Relaxed structures from a DFT study of Fe on Ga's site near the interface of amorphous Al2O3 on amorphous InGa3Zn2O8

They can include metastable forms and reference structures, such as a clean host or a free molecule. Learned potentials proposed many of the starting structures, and made any amorphous part.

A periodic cell (Al104FeGa59In20O316Zn40, charge -1, net moment 4 μB), relaxed in HSE06:
540
Lattice="11 11 0 -11 11 0 0 0 25.3497" pbc="T T T"
Ga -2.632 3.931 0.219
O -3.14 9.359 0.221
O 7.864 9.356 0.223
Ga -2.63 14.931 0.213
O 0.274 9.897 0.27
O 0.279 20.895 0.271
In 2.529 3.891 0.392
In 2.526 14.896 0.394
O -5.387 7.188 0.713
O 5.621 7.184 0.721
Zn -3.476 11.302 0.69
Zn 7.53 11.301 0.695
Zn -7.405 11.682 0.671
Zn 3.584 11.687 0.668
Ga -1.423 9.082 0.922
Ga -5.46 16.235 0.94
Ga 5.54 16.238 0.945
Ga -1.419 20.079 0.921
Ga 3.424 7.324 0.983
Ga 3.435 18.328 0.982
O -2.064 5.487 1.149
O 3.682 5.46 1.113
O -2.06 16.485 1.142
O 3.683 16.461 1.117
In -0.035 6.187 1.234
O 1.501 7.712 1.176
O -5.218 14.182 1.191
O 5.78 14.185 1.194
In -0.03 17.184 1.233
O 1.508 18.71 1.175
O -2.02 2.856 1.597
O -2.018 13.853 1.589
Zn -0.069 13.88 1.646
O 0.337 0.99 1.73
Zn -0.072 2.877 1.654
O -7.723 10.125 1.746
O 3.271 10.133 1.747
O 0.334 11.991 1.724
O -8.034 13.305 1.67
O 2.961 13.309 1.671
Zn -9.565 9.689 1.884
Zn 1.43 9.695 1.882
O -2.028 10.54 2.137
O 8.975 10.535 2.139
O -4.726 11.352 2.188
O 6.279 11.353 2.191
O 0.724 4.484 2.343
O -1.134 7.798 2.324
O 0.732 15.483 2.341
O -1.131 18.794 2.322
Ga -4.96 13.097 2.609
Ga 6.042 13.098 2.611
O -7.077 7.816 2.748
O 3.918 7.818 2.741
O -5.019 5.515 2.783
Zn -2.704 6.415 2.771
O -5.021 16.509 2.779
Zn -2.704 17.409 2.766
O -3.761 8.002 3.103
O 7.24 7.998 3.105
Ga -0.719 11.389 3.124
Ga 10.283 11.381 3.128
Zn -2.32 3.675 3.275
Ga -5.396 7.292 3.314
Ga 5.601 7.288 3.298
Zn -2.313 14.662 3.271
Ga -7.16 9.885 3.458
Ga 3.835 9.89 3.457
In -3.72 10.009 3.469
In 7.279 10.005 3.469
Ga -8.182 13.022 3.453
Ga 2.818 13.027 3.455
O 0.365 9.845 3.585
O 0.37 20.838 3.587
O 0.941 6.739 3.891
O -3.723 13.441 3.93
O 7.278 13.447 3.932
O -6.353 13.54 3.852
O 4.648 13.544 3.853
Zn -6.236 15.576 3.901
Zn 4.765 15.58 3.903
O 0.944 17.735 3.885
Ga -0.299 8.088 3.959
Ga -0.298 19.081 3.957
Ga 1.251 4.828 4.073
O -8.145 11.363 4.138
O 2.853 11.368 4.141
Ga 1.253 15.826 4.077
O -1.001 1.828 4.281
O -2.318 5.239 4.306
Zn 2.799 7.142 4.292
O -1.002 12.835 4.279
O -2.317 16.23 4.295
Zn 2.797 18.141 4.295
O -5.589 9.756 4.383
O 5.407 9.758 4.381
O 1.752 2.962 4.568
O 1.754 13.965 4.573
O 3.092 5.213 4.652
O 3.095 16.215 4.66
O -2.387 10.67 4.949
O 8.61 10.67 4.948
O -8.05 8.923 5.01
O 2.942 8.927 5.005
O -5.875 7.219 5.141
O 5.112 7.217 5.127
Zn -9.411 10.339 5.121
Zn 1.583 10.346 5.12
Ga -2.705 12.511 5.206
Ga 8.296 12.514 5.205
O -0.988 8.022 5.628
Ga -5.533 13.451 5.56
Ga 5.467 13.458 5.561
O -5.107 15.256 5.613
O 5.896 15.262 5.616
O -0.99 19.015 5.622
O 0.51 4.701 5.811
O 0.515 15.703 5.819
Zn -0.31 2.91 5.862
Zn -0.314 13.916 5.874
Ga -6.396 8.849 5.963
Ga 4.598 8.849 5.956
O -4.371 12.151 6.106
O 6.629 12.157 6.105
In -3.203 4.977 6.21
In -3.207 15.971 6.196
Zn 4.793 5.865 6.403
Zn 4.796 16.862 6.411
O -2.258 2.854 6.49
In 2.427 3.862 6.509
O -2.259 13.845 6.492
In 2.423 14.866 6.523
Zn -0.263 6.341 6.579
Zn -0.266 17.342 6.599
In -1.892 9.576 6.708
In 9.098 9.563 6.701
O 0.552 10.296 6.697
O -6.965 13.442 6.732
O 4.036 13.453 6.735
O 0.575 21.295 6.705
O -6.471 10.439 6.982
O 4.518 10.446 6.971
O -3.915 9.177 7.229
O 7.074 9.179 7.218
O 0.951 2.484 7.44
Ga -4.702 10.818 7.382
Ga 6.285 10.819 7.369
O -1.82 5.722 7.467
O 1.318 7.07 7.468
O 0.946 13.478 7.456
O -1.823 16.693 7.454
O 1.322 18.074 7.472
O -4.701 6.017 7.649
O -4.707 17.015 7.641
O 3.61 5.09 7.716
O 3.613 16.096 7.728
O -6.787 8.048 7.776
O 4.209 8.051 7.76
Ga 0.841 8.754 7.788
Zn -9.527 11.606 7.786
Zn 1.466 11.596 7.79
Ga 0.839 19.757 7.801
O -2.148 11.259 8.095
O 8.867 11.265 8.075
Ga -6.567 12.924 8.443
Ga 4.43 12.931 8.446
O -0.915 19.817 8.449
O -0.901 8.841 8.48
In -2.96 13.226 8.484
In 8.034 13.213 8.478
Ga 3.849 9.789 8.647
Zn 2.87 6.699 8.698
Ga -7.151 9.787 8.658
O -4.881 12.175 8.692
O 6.114 12.17 8.685
Zn 2.868 17.706 8.696
In -4.834 7.827 8.779
In 6.166 7.824 8.772
O -8.972 9.525 8.926
O 2.024 9.552 8.891
O -7.856 11.736 8.882
O 3.144 11.745 8.886
Ga -5.567 15.84 8.935
Ga 5.445 15.837 8.943
O -3.883 3.991 9.042
O -3.895 14.996 9.055
Ga 0.364 2.763 9.213
Zn -2.226 5.12 9.234
Ga 0.364 13.76 9.232
Zn -2.264 16.177 9.247
O -1.361 3.217 9.52
O -1.363 14.223 9.528
O -5.529 9.71 9.614
O 5.468 9.704 9.603
O -6.526 14.305 9.642
O 4.482 14.31 9.644
O 0.273 0.896 9.676
O 0.25 11.883 9.7
O 1.603 3.973 9.833
Ga -1.41 10.947 9.8
Ga 9.608 10.967 9.774
O 1.621 14.964 9.841
O 4.814 6.305 9.941
Ga -1.526 7.917 9.934
O -3.222 18.276 9.939
O -6.132 6.296 9.97
O -3.244 7.329 9.989
Ga -1.519 18.931 9.951
O -0.905 17.253 10.312
O -0.984 6.234 10.394
Zn -9.066 11.068 10.381
Zn 1.926 11.073 10.375
O 2.03 6.954 10.587
Zn -4.712 11.247 10.561
Zn 6.263 11.254 10.556
O -2.789 12.012 10.571
O 8.215 12.011 10.557
O 2.135 17.919 10.636
Ga 3.072 3.361 10.825
Ga 3.093 14.357 10.844
O -1.121 20.518 10.941
O -1.217 9.482 10.999
In 0.723 5.428 11.171
In 0.737 16.428 11.158
O -8.007 9.818 11.35
O 2.963 9.808 11.336
O -8.552 12.77 11.533
O 2.431 12.77 11.53
In -1.86 2.573 11.682
In -1.858 13.594 11.67
Zn -3.134 6.283 11.762
Ga 4.498 6.334 11.776
Zn -3.16 17.344 11.813
Ga 4.46 17.345 11.777
Ga 2.202 8.274 11.885
Ga 2.236 19.285 11.904
O -0.038 3.564 11.989
O 3.547 4.666 12.039
O 5.292 12.049 12.031
O -0.011 14.541 11.981
O -5.662 12.016 12.075
O 3.594 15.652 12.067
O -2.807 4.417 12.176
O -2.761 15.454 12.153
O -4.899 6.882 12.428
O 6.085 6.787 12.479
Zn 3.685 11.152 12.525
Zn -7.293 11.143 12.559
O -0.654 1.092 12.816
Ga 1.115 1.559 12.845
O -0.685 12.1 12.839
Ga 1.096 12.561 12.84
O -2.428 18.915 12.802
Ga -1.084 20.125 12.805
O 3.5 7.457 12.946
Ga -1.132 9.091 12.856
O -7.467 7.471 12.979
O -2.485 7.83 12.977
O 0.641 8.326 12.997
O 0.686 19.341 13.001
O 0.635 5.651 13.289
O 0.62 16.651 13.271
Fe 6.714 8.466 13.438
Ga -4.794 12.858 13.42
O 1.997 11.088 13.537
Ga 6.267 12.583 13.489
Ga -4.245 8.227 13.55
O -8.986 11.091 13.551
O -2.954 13.101 13.621
Al 0.063 4.063 13.706
O 8.099 13.06 13.662
O 6.036 14.482 13.709
O -4.988 14.663 13.672
Al 0.071 15.057 13.695
Zn 4.14 4.148 13.771
O -4.426 10.021 13.794
O 6.621 10.421 13.833
Al -3.163 15.096 13.834
Zn 4.23 15.078 13.779
Al -3.202 4.013 13.858
O 1.308 2.876 14.078
O 1.308 13.867 14.081
Al 0.739 7.06 14.281
Al 0.717 18.058 14.267
O -1.269 10.025 14.436
O 9.742 10.045 14.396
O -1.444 4.042 14.615
Ga 9.473 11.948 14.594
Ga -1.538 11.95 14.589
O -1.437 15.016 14.596
O -3.503 5.562 14.812
Al -7.236 7.487 14.822
Al 3.801 7.505 14.78
O -3.466 16.606 14.799
O 4.228 5.703 15.008
O 4.245 16.694 15.007
O -5.198 7.612 15.106
O 5.731 7.649 15.124
O -7.61 9.291 15.096
O 3.4 9.297 15.094
O -5.464 12.36 15.124
Al -8.96 10.481 15.182
Al 2.05 10.481 15.166
O 2.115 17.772 15.247
O 2.137 6.805 15.261
O -0.638 7.278 15.324
Al -4.502 10.842 15.324
O 5.565 12.394 15.273
O -0.66 18.302 15.301
O 3.326 3.437 15.512
Al 6.543 10.919 15.487
O 3.326 14.432 15.52
Al -5.092 16.837 15.588
Al -5.104 5.801 15.658
Al -2.201 6.477 15.713
Al -2.223 17.524 15.747
O -0.415 1.922 15.896
Al 1.493 2.535 15.855
Al 2.601 5.149 15.893
Al -1.009 8.99 15.937
O -2.91 11.377 15.913
O -0.431 12.906 15.895
Al 1.489 13.522 15.854
Al 2.592 16.119 15.874
Al -1.036 20.02 15.884
O 0.715 9.656 16.041
O 8.18 11.352 16.017
O 0.899 4.298 16.125
O -2.689 8.208 16.08
O -8.674 11.977 16.057
O 2.326 11.97 16.056
O 0.886 15.284 16.118
O -2.688 19.248 16.117
O 0.688 20.675 16.053
Al -6.165 13.717 16.171
Al 4.828 13.729 16.22
Al -1.106 3.583 16.403
Al -1.111 14.581 16.391
O -5.225 9.803 16.524
O -5.135 15.149 16.463
O 5.853 15.157 16.533
O 5.771 9.812 16.565
Al -4.353 8.222 16.741
Al 6.614 8.216 16.72
Al 4.108 9.346 16.736
Al -6.891 9.352 16.733
O -1.938 5.198 16.942
O -2.832 13.887 16.944
O -1.93 16.195 16.926
O -2.823 2.891 16.967
O -6.891 7.641 17.002
O 4.122 7.66 17.082
O -4.24 6.392 17.19
O -4.217 17.381 17.155
Al -3.61 15.445 17.334
Al -3.603 4.438 17.369
Al -2.936 12.228 17.472
Al 8.096 12.247 17.537
O 2.717 5.327 17.637
O -8.054 10.201 17.624
O 2.956 10.208 17.634
O 2.712 16.316 17.617
O -6.593 12.955 17.663
O 4.376 12.985 17.716
O 1.645 2.547 17.82
Al 1.209 9.627 17.773
O 1.629 13.536 17.812
Al 1.186 20.628 17.79
Al -8.225 12.032 17.922
Al 2.771 12.033 17.931
O -0.723 9.12 18.106
O -0.593 3.476 18.227
Al 1.265 4.363 18.231
Al 2.955 6.994 18.184
O -0.604 14.472 18.218
Al 1.257 15.355 18.225
Al 2.953 17.982 18.152
O 1.496 18.962 18.232
O -0.696 20.131 18.174
O 1.489 7.97 18.25
O -4.361 11.627 18.329
O 6.637 11.641 18.337
O 6.928 8.539 18.46
O -4.055 8.552 18.466
O -1.542 11.827 18.484
Al 0.042 1.824 18.576
O 0.21 5.752 18.582
O -10.004 11.216 18.613
O 0.98 11.203 18.601
O 9.474 11.849 18.556
Al 0.022 12.815 18.555
O 0.211 16.749 18.584
Al -3.649 6.849 18.938
Al -1.44 16.07 18.947
Al -3.656 17.846 18.918
Al -1.432 5.073 18.964
Al -0.154 7.447 18.962
Al -0.158 18.45 18.959
O -3.392 4.794 19.092
O -1.909 6.878 19.106
O -3.403 15.789 19.067
O -1.913 17.872 19.088
Al -5.76 12.559 19.206
Al 5.225 12.563 19.234
Al -1.438 10.26 19.339
Al -4.519 10.076 19.386
Al 6.477 10.071 19.368
Al 9.561 10.261 19.375
O -6.175 9.365 19.648
O 4.834 9.365 19.675
O -7.485 11.93 19.662
O 3.492 11.919 19.689
O 3.551 6.825 19.815
O 3.564 17.817 19.779
O 1.956 4.274 20.046
O 1.961 15.262 20.031
O 6.057 6.449 20.082
O -4.938 6.455 20.097
O -4.942 13.921 20.129
O 6.06 13.926 20.14
O -2.933 10.084 20.222
O 8.053 10.068 20.228
O 0.577 1.896 20.288
O 0.563 12.891 20.269
Al 1.083 11.148 20.482
Al -9.924 11.151 20.5
Al -4.755 15.71 20.506
Al 6.241 15.713 20.521
Al -5.997 7.842 20.636
Al 5.01 7.837 20.649
O -8.804 9.745 20.598
O 2.193 9.734 20.599
O -5.169 11.474 20.623
O 5.831 11.48 20.632
O -1.122 4.707 20.687
O 0.288 7.493 20.682
Al -7.129 10.47 20.673
Al 3.865 10.457 20.69
O -1.131 15.712 20.676
O 0.281 18.502 20.679
Al 3.024 5.493 20.811
O -0.466 10.323 20.776
Al 3.025 16.492 20.787
O -0.472 21.338 20.808
Al 1.41 3.065 21.228
Al 1.403 14.057 21.213
O 4.457 4.604 21.383
O 4.454 15.607 21.38
Al 0.146 5.827 21.534
Al 1.828 8.142 21.534
Al -4.332 12.834 21.472
Al 6.668 12.836 21.482
Al 0.14 16.829 21.52
Al 1.822 19.146 21.53
O -4.658 8.603 21.61
O 6.346 8.57 21.644
O 1.901 6.252 21.937
O -7.314 8.213 21.884
O 3.689 8.225 21.897
Al -3.293 9.578 21.883
Al 7.699 9.567 21.893
O 1.9 17.251 21.911
O -3.726 4.884 22.034
O -2.66 13.352 21.974
O 8.341 13.351 21.985
O -3.728 15.885 22.025
Al -2.039 4.225 22.149
Al -2.041 15.225 22.14
O -8.224 13.452 22.243
O 2.769 13.456 22.239
O -9.893 11.384 22.297
O 1.104 11.386 22.279
O 0.519 3.996 22.397
O 0.513 14.993 22.382
O -6.988 10.942 22.476
O 4.009 10.942 22.486
Al -0.279 10.171 22.587
Al -6.776 14.388 22.646
Al 4.217 14.392 22.647
Al -0.281 21.171 22.608
O -1.811 9.057 22.715
O -1.813 20.056 22.727
O -1.12 6.037 22.771
O -5.287 13.454 22.839
O 5.709 13.461 22.845
O -1.118 17.036 22.767
O -3.795 11.096 22.853
O 7.201 11.092 22.861
O 0.902 8.818 23.038
Al -8.422 11.83 23.041
Al 2.57 11.833 23.034
O 0.904 19.814 23.04
Al -4.346 5.773 23.441
O -5.912 6.405 23.434
O 5.084 6.403 23.445
Al -4.348 16.773 23.435
Al -1.668 7.477 23.541
Al -6.706 7.923 23.48
Al 4.297 7.925 23.489
Al -5.527 10.811 23.51
Al 5.469 10.81 23.521
Al -2.473 12.358 23.456
Al 8.523 12.352 23.464
Al -1.667 18.472 23.544
O -1.673 3.784 23.943
O -0.971 11.478 23.867
O 10.028 11.478 23.881
O -1.674 14.78 23.934
O -3.339 7.114 24.03
O -3.337 18.106 24.036
Al 0.091 3.977 24.063
O -5.539 9.153 24.142
Al 0.091 14.977 24.051
O 5.46 9.155 24.159
O -6.89 14.479 24.407
O 4.105 14.484 24.408
O 2.962 8.028 24.641
O 2.965 19.026 24.637
O -8.84 11.567 24.696
O 2.152 11.566 24.689
O -4.305 4.589 24.828
Al 1.125 8.39 24.777
Al -5.231 13.592 24.758
Al 5.764 13.595 24.761
O -4.305 15.584 24.821
Al 1.13 19.385 24.778
O -5.82 11.862 24.897
O 5.174 11.866 24.903
O -3.414 12.909 24.86
O 7.584 12.91 24.866
O 0.97 5.154 25.016
O -0.664 7.706 24.988
O 0.969 16.153 25.008
O -0.659 18.703 24.989
O 0.565 2.6 25.065
Al -4.35 8.191 25.05
Al 6.654 8.187 25.055
O 0.561 13.601 25.057
Al 0.446 0.755 25.215
Al 0.439 11.756 25.207
